Computed values

Compound	Functional	Remark	Cahill-Pohl minimum thermal conductivity at 300 K [W/(m K)]	Cahill-Pohl minimum thermal conductivity at high temperature [W/(m K)]	Longitudinal speed of sound [km/s]	Transverse speed of sound [km/s]
amorphous Sb31Se35Te34	r2SCAN+rVV10	a learned potential made the glass; its conductivities tend to be high	0.25	0.26	2.25	1.23
melt-quenched amorphous silicon zirconium oxynitride (Si0.95Zr0.05O1.381N0.413)	r2SCAN+rVV10	a learned potential made the glass	1.2	1.5	6.82	3.99
melt-quenched amorphous indium zinc tin oxide (In0.55Zn0.24Sn0.21O1.485)	r2SCAN+rVV10	a learned potential made the glass	0.90	1.0	4.94	2.49
melt-quenched amorphous hafnium titanium silicon oxide (Ti/(Hf+Ti+Si) = 0.13, Si/(Hf+Ti+Si) = 0.1)	r2SCAN+rVV10	a learned potential made the glass	0.94	1.0	4.91	2.55
melt-quenched amorphous Ge–As–Se (14 at.% Ge, 22 at.% As and 64 at.% Se)	r2SCAN+rVV10	a learned potential made the glass; its conductivities tend to be high	0.24	0.25	2.07	1.12
melt-quenched amorphous indium tin zinc oxide (In0.38Sn0.35Zn0.27O1.54)	r2SCAN+rVV10	a learned potential made the glass	0.92	1.0	5.11	2.52
melt-quenched amorphous silicon-nitrogen (62 at.% Si and 38 at.% N, 2.332 g/cm3)	r2SCAN+rVV10	a learned potential made the glass	1.3	1.6	8.49	5.17
amorphous Si62C38 at 2.555 g/cm³	r2SCAN+rVV10	a learned potential made the glass	1.4	1.9	8.99	5.76
melt-quenched amorphous La0.4Ta0.35Al0.25Ox	r2SCAN+rVV10	a learned potential made the glass	0.85	0.93	4.73	2.45
melt-quenched amorphous Al0.62La0.29Si0.09Ox	r2SCAN+rVV10	a learned potential made the glass	1.0	1.2	5.78	3.05
melt-quenched amorphous zinc indium tin oxide (Zn0.41In0.38Sn0.21O1.4)	r2SCAN+rVV10	a learned potential made the glass	0.92	1.0	5.07	2.48
melt-quenched amorphous As–Te–Se (37 at.% As, 17 at.% Te and 46 at.% Se)	r2SCAN+rVV10	a learned potential made the glass; its conductivities tend to be high	0.25	0.25	2.16	1.14